Calculated properties

- cubic lead titanate in Pm3̄m, on the lattice of BaTiO3: GGA-PBEsol calculated energy band gap 1.6 eV
- fcc nickel, +1.5% biaxial strain in the (111) plane, other dimensions held: GGA-PBEsol net spin moment 0.6 Bohr magnetons per atom [measured: unstrained Ni (fcc, Fm-3m): saturation moment per atom 0.616 μB (ground state, T = 0)]